monoclinic Ta₆O (#12), at 10 GPa / DFT (PBEsol) (remark: without LO-TO splitting) / highest zone-center phonon frequency 692 cm⁻¹
monoclinic Au₂LiNaF₈ (#12), +1.2% biaxial strain in the (001) plane / DFT (r2SCAN) (remark: without LO-TO splitting) / highest zone-center phonon frequency 601 cm⁻¹
MgY3N (Pm-3m), +3% biaxial strain in the (001) plane, other dimensions held / DFT (PBEsol) (remark: without LO-TO splitting) / highest zone-center phonon frequency 341 cm⁻¹
WC-type niobium nitride (#187) / optB88-vdW (remark: without LO-TO splitting) / highest zone-center phonon frequency 512 cm⁻¹
orthorhombic GaSBr (#31) / rVV10 (remark: without LO-TO splitting) / highest zone-center phonon frequency 328 cm⁻¹
rhombohedral ScYO₂ (#166) / DFT (r2SCAN) (remark: without LO-TO splitting) / highest zone-center phonon frequency 640 cm⁻¹
vulcanite copper monotelluride (#59), +4.5% biaxial strain in the (001) plane, other dimensions held / r2SCAN+D3(BJ) (remark: without LO-TO splitting) / highest zone-center phonon frequency 178 cm⁻¹
rhombohedral Bi₂AuGa (#160), at 1.5 GPa / DFT (PBEsol) (remark: without LO-TO splitting) / highest zone-center phonon frequency 177 cm⁻¹
Mg2RuGa3 (R-3m), -2% biaxial strain in the (0001) plane / SevenNet-l3i5 (machine-learned potential) (remark: without LO-TO splitting) / highest zone-center phonon frequency 314 cm⁻¹
orthorhombic ordered SnSe₀.₇₅Te₀.₂₅ (#47) / DFT (PBEsol) (remark: without LO-TO splitting) / highest zone-center phonon frequency 132 cm⁻¹
orthorhombic IrMn (#51) / hybrid DFT (HSE06) (remark: not the ground state; doubtful; without LO-TO splitting) / highest zone-center phonon frequency 276 cm⁻¹
orthorhombic MgFr₂Te₂ (#72) / PET-MAD-S 1.6 (machine-learned potential) (remark: without LO-TO splitting) / highest zone-center phonon frequency 268 cm⁻¹